Task: estimate the DFT-r2SCAN result for ZnNi2Nb (P63/mmc).
Answer: net moment 0.00 μB/atom

Q: What does DFT-r2SCAN give for Ac2Ge2O7 (Fd-3m)?
A: The net moment is 0.00 μB/atom.

Q: What does DFT-r2SCAN give for delta-lanthanum metaborate?
A: The net moment is 0.00 μB/atom.

Task: estimate the r²SCANh result for InGa2N3 (Imm2).
Answer: net moment 0.00 μB/atom